| Crystal | Symmetry | Functional | E_form [eV atom⁻¹] |
|---|---|---|---|
| Pd12Al3Bi | P4/mmm | r²SCAN | -0.52 |
| ZnPtSb | F-43m, no. 216 | r²SCAN | -0.47 |
| SnZnAu4 | P2/m, no. 10 | r²SCAN | -0.07 |
| PtHg2Tl2Br8 | C2/m, no. 12 | r2SCAN+rVV10 | -0.63 |
| Cu2NaRb2Br6 | C2/m, no. 12 | r2SCAN+rVV10 | -1.20 |
| C30H10Eu4O26 | P-1 | r2SCAN+rVV10 | -1.06 |
| Zn2PtLa2 | C2/m, no. 12 | r²SCAN | -0.69 |
| AlGaBi2O6 | P21/c, no. 14 | r²SCAN | -1.93 |
| RbRu(NH3)6(ClO4)2Cl2 | R-3 | r2SCAN+rVV10 | -0.54 |
| Cu2Ba2TeSeF2 | P4mm, no. 99 | r²SCAN | -2.19 |
| AuSn6Se3S2 | C2/m | r2SCAN+rVV10 | -0.36 |
| MoAm6O12 | R-3, no. 148 | r²SCAN | -3.08 |
| GaCo2Er6 | Immm, no. 71 | r²SCAN | -0.28 |
| Ca2Ge3 | Cmcm | r²SCAN | -0.55 |
| NpLaNa2S4 | P2/m, no. 10 | r²SCAN | -2.03 |
| Ca3ZnN | Pm-3m | r²SCAN | -0.61 |
| Ta2Pt9Al | P4/mmm | r²SCAN | -0.71 |
| KSc5Po8 | C2/m | r2SCAN+rVV10 | -1.14 |
| InNH3F3 | Aem2, no. 39 | r2SCAN+rVV10 | -1.67 |
| PtPd2Cr | I-4m2, no. 119 | r²SCAN | -0.22 |
| Th3MoN6 | Cmc21 | r²SCAN | -1.63 |
| Rh4La3Ge2 | C2/m, no. 12 | r²SCAN | -0.86 |
| GaV12Ge3 | Pmmm, no. 47 | r²SCAN | -0.34 |
| ScBeTlS3 | Cmcm, no. 63 | r²SCAN | -1.43 |